Calculated properties

Crystal  Space group  Method  E$_{form}$ [eV atom⁻¹]
rhombohedral K1 O2 Sc1  R-3m, rhombohedral  DFT-PBEsol  -2.86
hexagonal As1 K1 Mg4 O3  P-6m2, hexagonal  WC  -1.73